First-principles data

crystal, space group, case, theory, remark, result
Zn₇Al, "C2/m, monoclinic", -, OFR2, -, density of states within about 0.4 eV of the Fermi level 0.327 states/eV per atom
HfSnS₃Te, "Cm, monoclinic", "neutral missing S atom (VS) (site 6 of 6), periodic cell with 24 atoms", r2SCAN+D3(BJ), -, density of states within about 0.4 eV of the Fermi level 0.289 states/eV per atom
Pd₂Co₂Ni₂Ge₃, "Amm2, orthorhombic", -, DFT (r2SCAN), doubtful, density of states within about 0.4 eV of the Fermi level 0.535 states/eV per atom; spin polarisation near the Fermi level -51.71 %
ScTiRh, "P4/nmm, tetragonal", "Fe substitutional on Rh (FeRh), sublattice concentration 1/8", optB88-vdW, -, density of states within about 0.4 eV of the Fermi level 1.042 states/eV per atom
Zr₂TaNbTe₈, "P3̄m1, trigonal", "neutral missing Zr atom (VZr), periodic cell with 36 atoms", HSE06+D3(BJ), -, density of states within about 0.4 eV of the Fermi level 0.445 states/eV per atom
Fe2Pt2Cu3Ni3, Pm, -, rMS-RPBEl, -, density of states within about 0.4 eV of the Fermi level 0.874 states/eV per atom; spin polarisation near the Fermi level -46.13 %; largest spin moment on one atom 2.915 μB
Ga₂SbS₄, "I4/m, tetragonal", "As substitutional on Sb (AsSb), sublattice concentration 1/4", DFT-PBEsol, "doubtful: the average over energy may be far from the value at the Fermi level itself, and can even change the other way", density of states within about 0.4 eV of the Fermi level 0.363 states/eV per atom
Fe2Au4Pd3, C2/m, -, HSE03, -, density of states within about 0.4 eV of the Fermi level 0.331 states/eV per atom; spin polarisation near the Fermi level -20.18 %; largest spin moment on one atom 3.645 μB